Simulation summary

Rh4Pt4Sn (I4/mmm)
functional: r2SCAN
volume: 15.0 Å³/atom

Hf3FeAl3Ge2 (P-62m)
functional: r2SCAN
volume: 16.5 Å³/atom

Rh3BiTe (Pmc21)
functional: r2SCAN
volume: 20.1 Å³/atom

SmYO2Br2 (P4mm)
functional: r²SCAN+rVV10
volume: 20.4 Å³/atom

Rb2CuBr3Cl (Immm)
functional: r²SCAN+rVV10
volume: 29.8 Å³/atom

Ir3Ge (I4/mcm)
functional: r2SCAN
volume: 14.3 Å³/atom

BaSr3Cu2Co2O12 (Cmm2)
functional: r²SCAN+U
volume: 11.6 Å³/atom

Na3Sc3SnSe8 (R-3m)
functional: r²SCAN+rVV10
volume: 24.1 Å³/atom